Computed values

Formula, Case, Method, Remark, ¹¹⁵In quadrupolar coupling constant C_Q [MHz]
low-density a-InGaZnO4 (ρ = 5.24 g/cm³), "In atom (bonded to 5 O at 2.06 to 2.23 Å), pristine, quenched model 4", LAK on r²SCAN geometries, "such values missed their lab check, which had only other elements; a learned potential made the glass", -155
In2O3 with an amorphous structure, "In atom (bonded to 6 O; 3.62 Å from the defect) at an O vacancy holding one H (charge +1; as H on metal; the missing O was bonded to 3 In; nearest metals In at 1.6 Å, In at 2.2 Å, In at 2.4 Å, In at 3.1 Å and In at 3.8 Å)", LAK on r²SCAN geometries, "such values missed their lab check, which had only other elements; a learned potential made the glass; includes a lasting rearrangement of the glass", 201